First-principles data

crystal & space group & method & result \\
\hline
BaPbTc2O8 & C2/m & r²SCAN & net magnetic moment μ 0.00 μ_B/atom \\
orthorhombic Y$_{2}$Zn$_{2}$In$_{3}$ & Cmcm & r²SCAN & volume-normalised absorption cross-section of a small spherical particle in water over 400–700 nm 13 μm²/μm³; volume-normalised absorption cross-section of a small spherical particle in water over 700–1350 nm 4.3 μm²/μm³ \\